DFT results

compound; symmetry; functional; remark; formation energy [eV per atom]
RbKCs6Br4I4; #12; PBE; doubtful: it includes the strain energy of another functional's geometry; -1.7
Fe8W3Ti; #156; PET-OMat-S (machine-learned potential); -; -0.1